SevenNet-0 (machine-learned potential) run on potassium lithium titanium telluride (K₂Li₂TiTe₄) (C222) finished: enthalpy of formation = -0.97 eV atom⁻¹
HSE06 run on RbSrH₂F (P4/mmm) finished: enthalpy of formation = -1.42 eV atom⁻¹
WC run on YCo₂Ag intermetallic (P4/mmm) (remark: doubtful: it includes the strain energy of another functional's geometry) finished: enthalpy of formation = 0.17 eV atom⁻¹
PET-OMat-S (machine-learned potential) run on copper tin lead telluride (Cu₄SnPbTe₆) (Cm) finished: enthalpy of formation = -0.13 eV atom⁻¹
HSE06 run on La2PtZn (Amm2) finished: enthalpy of formation = -0.79 eV atom⁻¹
TM run on Ba2ZrNbO6 (Fm-3m) finished: enthalpy of formation = -3.21 eV atom⁻¹
r2SCAN+D3(BJ) run on InGaPSb (P3m1) finished: enthalpy of formation = -0.29 eV atom⁻¹
r2SCAN+D3(BJ) run on cesium sodium aluminum fluoride (Cs₂NaAlF₆) (Fm3̄m) finished: enthalpy of formation = -3.46 eV atom⁻¹
MACE-MPA-0+D3(BJ) (machine-learned potential) run on potassium sodium scandium selenide (KNa₂Sc₃Se₆) (Cm) finished: enthalpy of formation = -1.63 eV atom⁻¹
r2SCAN run on Hf₂WPt intermetallic (Fm3̄m) finished: enthalpy of formation = -0.51 eV atom⁻¹
PBEsol run on TiGa₂Al₃ intermetallic (P4̄m2) finished: enthalpy of formation = -0.24 eV atom⁻¹
rSCAN run on sodium calcium aluminum hydride (NaCaAlH₆) (F4̄3m) finished: enthalpy of formation = -0.36 eV atom⁻¹